DFT results

| compound | symmetry | case | theory | result |
|---|---|---|---|---|
| WMoS2Se2 | Cm | - | r²SCAN+rVV10 | volume 19 Å³/atom |
| W3Ge2Si4 | C2/m | (010) surface, 6.9 Å film | DFT (PBEsol) | work function 4.4 eV |
| Zn₂Cd₅Mg₃S₆Se₄ | P1, #1 | - | DFT (PBEsol) | electron effective mass 0.15 m_e |
| ZnBe₃O₄(010) slab | Amm2, #38 | d_slab = 17.0 Å | PBE+D3(BJ) | ionization potential 6.5 eV |